Calculations on C4H6FeO6 [P212121] with r2SCAN+U+rVV10 yield an electrons per atom (filled shells, Fe 3d) of 6.2, a band centre from the valence band top (filled shells, Fe 3d) of -3.17 eV, an electrons per atom (filled shells, H 1s) of 0.5, a band centre from the valence band top (filled shells, H 1s) of -7.26 eV, an electrons per atom (filled shells, C 2p) of 2.2 and a band centre from the valence band top (filled shells, C 2p) of -6.79 eV. Calculations on SnSi2Se6 [C2/c] with r2SCAN+rVV10 yield an electrons per atom (filled shells, Sn 5s) of 1.3, a band centre from the valence band top (filled shells, Sn 5s) of -7.92 eV, an electrons per atom (filled shells, Sn 5p) of 2.0, an electrons per atom (filled shells, Si 3p) of 2.3, an electrons per atom (filled shells, Se 4p) of 4.4 and a band centre from the valence band top (filled shells, Se 4p) of -2.36 eV. With r2SCAN+U, we obtain for Na2Mn2O3 [P43212] an electrons per atom (filled shells, Mn 3d) of 5.2, a band centre from the valence band top (filled shells, Mn 3d) of -2.72 eV, an electrons per atom (filled shells, O 2p) of 5.3 and a band centre from the valence band top (filled shells, O 2p) of -3.17 eV. Calculations on CsBeScSe3 [Cmcm] with r2SCAN+rVV10 yield an electrons per atom (filled shells, Cs 5p) of 6.0, a band centre from the valence band top (filled shells, Cs 5p) of -8.28 eV, an electrons per atom (filled shells, Sc 3d) of 1.6, an electrons per atom (filled shells, Se 4p) of 4.7 and a band centre from the valence band top (filled shells, Se 4p) of -2.20 eV. With r²SCAN, we obtain for Sr2MnPt3Sb4 [P-4m2] an electrons per atom (filled shells, Mn 3d) of 5.5, a band centre from the Fermi level (filled shells, Mn 3d) of -3.45 eV, an electrons per atom (filled shells, Pt 5d) of 9.2, a band centre from the Fermi level (filled shells, Pt 5d) of -3.55 eV, an electrons per atom (filled shells, Sb 5s) of 1.7 and a band centre from the Fermi level (filled shells, Sb 5s) of -9.89 eV. With r²SCAN, we obtain for PrPtAl [Pnma] an electrons per atom (filled shells, Pr 5d) of 2.2, a band centre from the Fermi level (filled shells, Pr 5d) of -2.67 eV, an electrons per atom (filled shells, Pt 5d) of 9.0, a band centre from the Fermi level (filled shells, Pt 5d) of -3.78 eV, an electrons per atom (filled shells, Al 3p) of 2.1 and a band centre from the Fermi level (filled shells, Al 3p) of -2.88 eV. Calculations on Y8Zn2In [C2/m] with r²SCAN yield an electrons per atom (filled shells, In 5p) of 2.7 and a band centre from the Fermi level (filled shells, In 5p) of -1.64 eV. Calculations on La4IrAl [F-43m] with r²SCAN yield an electrons per atom (filled shells, La 5d) of 2.2, a band centre from the Fermi level (filled shells, La 5d) of -1.64 eV, an electrons per atom (filled shells, La 4f) of 0.2, a band centre from the Fermi level (filled shells, La 4f) of -1.58 eV, an electrons per atom (filled shells, Ir 5d) of 7.9 and a band centre from the Fermi level (filled shells, Ir 5d) of -2.83 eV. With r²SCAN, we obtain for Zr2BiSb2 [P4/mbm] an electrons per atom (filled shells, Sb 5s) of 1.6, a band centre from the Fermi level (filled shells, Sb 5s) of -9.60 eV, an electrons per atom (filled shells, Sb 5p) of 3.5 and a band centre from the Fermi level (filled shells, Sb 5p) of -3.04 eV. Calculations on Tb4GaSbS9 [Aea2] with r²SCAN yield an electrons per atom (filled shells, Tb 5d) of 1.8, an electrons per atom (filled shells, Ga 4s) of 0.9, a band centre from the valence band top (filled shells, Ga 4s) of -7.49 eV, an electrons per atom (filled shells, Ga 4p) of 1.7, an electrons per atom (filled shells, Sb 5s) of 1.8 and a band centre from the valence band top (filled shells, Sb 5s) of -7.97 eV. Calculations on SmHP4O12 [P-1] with r²SCAN yield an electrons per atom (filled shells, O 2p) of 5.0 and a band centre from the valence band top (filled shells, O 2p) of -2.66 eV. With r2SCAN+rVV10, we obtain for C17H13N3O6 [P-1] an electrons per atom (filled shells, N 2p) of 1.8 and a band centre from the valence band top (filled shells, N 2p) of -8.34 eV. With r²SCAN, we obtain for Ca7Ag2Au2 [Imm2] an electrons per atom (filled shells, Ag 4d) of 9.9, a band centre from the Fermi level (filled shells, Ag 4d) of -5.12 eV, an electrons per atom (filled shells, Au 5d) of 9.9 and a band centre from the Fermi level (filled shells, Au 5d) of -4.85 eV. Calculations on Yb2OsB6 [Pbam] with r²SCAN yield an electrons per atom (filled shells, B 2p) of 2.4 and a band centre from the Fermi level (filled shells, B 2p) of -4.08 eV. With r²SCAN, we obtain for Ho2Ni2Sn [P4/mbm] an electrons per atom (filled shells, Ho 5d) of 2.3, a band centre from the Fermi level (filled shells, Ho 5d) of -2.42 eV, an electrons per atom (filled shells, Ni 3d) of 8.9, a band centre from the Fermi level (filled shells, Ni 3d) of -1.79 eV, an electrons per atom (filled shells, Sn 5s) of 1.3 and a band centre from the Fermi level (filled shells, Sn 5s) of -7.89 eV. With r2SCAN+U, we obtain for Ba3AcMn2O8 [Amm2] an electrons per atom (filled shells, Ba 5p) of 5.8, a band centre from the Fermi level (filled shells, Ba 5p) of -11.64 eV, an electrons per atom (filled shells, Mn 3d) of 4.9, a band centre from the Fermi level (filled shells, Mn 3d) of -4.33 eV, an electrons per atom (filled shells, Ac 6d) of 1.1 and a band centre from the Fermi level (filled shells, Ac 6d) of -3.47 eV. Calculations on Li2U3O7(PO4)2 [I41/amd] with r²SCAN yield an electrons per atom (filled shells, O 2p) of 4.7 and a band centre from the valence band top (filled shells, O 2p) of -2.39 eV. With r2SCAN+rVV10, we obtain for Ba6Au3IBr2 [C2/m] an electrons per atom (filled shells, Br 4p) of 5.8 and a band centre from the Fermi level (filled shells, Br 4p) of -5.50 eV. Calculations on Ti3O [P-31c] with r²SCAN yield an electrons per atom (filled shells, Ti 3d) of 2.8, a band centre from the Fermi level (filled shells, Ti 3d) of -1.48 eV, an electrons per atom (filled shells, O 2p) of 4.9 and a band centre from the Fermi level (filled shells, O 2p) of -7.43 eV. Calculations on CoPtSbO6 [P42nm] with r2SCAN+U yield an electrons per atom (filled shells, Sb 5p) of 1.0, a band centre from the valence band top (filled shells, Sb 5p) of -5.72 eV, an electrons per atom (filled shells, O 2p) of 5.0 and a band centre from the valence band top (filled shells, O 2p) of -3.77 eV. Calculations on Cs2Li2CeSe4 [C2/m] with r2SCAN+rVV10 yield an electrons per atom (filled shells, Cs 5p) of 6.0, a band centre from the valence band top (filled shells, Cs 5p) of -8.03 eV, an electrons per atom (filled shells, Ce 5d) of 2.1, an electrons per atom (filled shells, Ce 4f) of 1.0, a band centre from the valence band top (filled shells, Ce 4f) of -0.68 eV and an electrons per atom (filled shells, Se 4p) of 4.9. Calculations on Sr2Pd(OH)8 [P21/c] with r²SCAN yield an electrons per atom (filled shells, Pd 4d) of 7.9, a band centre from the valence band top (filled shells, Pd 4d) of -3.21 eV, an electrons per atom (filled shells, O 2p) of 5.0, a band centre from the valence band top (filled shells, O 2p) of -2.61 eV, an electrons per atom (filled shells, H 1s) of 0.3 and a band centre from the valence band top (filled shells, H 1s) of -5.40 eV. Calculations on Pd5Pt6In [Immm] with r²SCAN yield an electrons per atom (filled shells, Pd 4d) of 9.2, a band centre from the Fermi level (filled shells, Pd 4d) of -2.73 eV, an electrons per atom (filled shells, Pt 5d) of 9.0, a band centre from the Fermi level (filled shells, Pt 5d) of -3.03 eV, an electrons per atom (filled shells, In 5s) of 1.1 and a band centre from the Fermi level (filled shells, In 5s) of -6.95 eV. Calculations on KNa3Al4Si4O16 [P63] with r²SCAN yield an electrons per atom (filled shells, K 3p) of 6.0, a band centre from the valence band top (filled shells, K 3p) of -11.44 eV, an electrons per atom (filled shells, Al 3p) of 0.7, a band centre from the valence band top (filled shells, Al 3p) of -3.40 eV, an electrons per atom (filled shells, Si 3p) of 0.9 and a band centre from the valence band top (filled shells, Si 3p) of -3.85 eV. With r²SCAN, we obtain for Y3Co4Al12 [P63/mmc] an electrons per atom (filled shells, Y 4d) of 2.4, a band centre from the Fermi level (filled shells, Y 4d) of -2.32 eV, an electrons per atom (filled shells, Co 3d) of 8.1, a band centre from the Fermi level (filled shells, Co 3d) of -1.64 eV, an electrons per atom (filled shells, Al 3p) of 2.2 and a band centre from the Fermi level (filled shells, Al 3p) of -3.58 eV. Calculations on ordered NbSe0.5S1.5 [R-3m] with r2SCAN+rVV10 yield an electrons per atom (filled shells, Nb 4d) of 4.0, an electrons per atom (filled shells, Se 4p) of 4.3, a band centre from the Fermi level (filled shells, Se 4p) of -3.31 eV, an electrons per atom (filled shells, S 3p) of 4.4 and a band centre from the Fermi level (filled shells, S 3p) of -3.74 eV. With r²SCAN, we obtain for NiRu2Ir3 [C2/m] an electrons per atom (filled shells, Ni 3d) of 8.8, a band centre from the Fermi level (filled shells, Ni 3d) of -2.09 eV, an electrons per atom (filled shells, Ru 4d) of 7.2, a band centre from the Fermi level (filled shells, Ru 4d) of -3.25 eV, an electrons per atom (filled shells, Ir 5d) of 7.8 and a band centre from the Fermi level (filled shells, Ir 5d) of -3.95 eV. With r²SCAN, we obtain for Ca5Pd [Pmma] an electrons per atom (filled shells, Pd 4d) of 9.7 and a band centre from the Fermi level (filled shells, Pd 4d) of -3.01 eV. Calculations on LaRuAsO [P4/nmm] with r²SCAN yield an electrons per atom (filled shells, As 4s) of 1.6, a band centre from the Fermi level (filled shells, As 4s) of -11.57 eV, an electrons per atom (filled shells, As 4p) of 3.4, a band centre from the Fermi level (filled shells, As 4p) of -3.83 eV, an electrons per atom (filled shells, O 2p) of 4.7 and a band centre from the Fermi level (filled shells, O 2p) of -3.97 eV. With r²SCAN, we obtain for Fe2NiSi [I4/mmm] an electrons per atom (filled shells, Fe 3d) of 6.8, a band centre from the Fermi level (filled shells, Fe 3d) of -2.80 eV, an electrons per atom (filled shells, Ni 3d) of 8.9, a band centre from the Fermi level (filled shells, Ni 3d) of -2.35 eV, an electrons per atom (filled shells, Si 3p) of 3.2 and a band centre from the Fermi level (filled shells, Si 3p) of -4.77 eV. With r²SCAN, we obtain for La5Y7 [C2/m] an electrons per atom (filled shells, La 5d) of 2.5, a band centre from the Fermi level (filled shells, La 5d) of -0.98 eV, an electrons per atom (filled shells, La 4f) of 0.1, a band centre from the Fermi level (filled shells, La 4f) of -0.59 eV, an electrons per atom (filled shells, Y 4d) of 1.9 and a band centre from the Fermi level (filled shells, Y 4d) of -0.87 eV. Calculations on LaNi5Ge3 [Cmcm] with r²SCAN yield an electrons per atom (filled shells, Ge 4s) of 1.4, a band centre from the Fermi level (filled shells, Ge 4s) of -9.45 eV, an electrons per atom (filled shells, Ge 4p) of 3.1 and a band centre from the Fermi level (filled shells, Ge 4p) of -3.81 eV.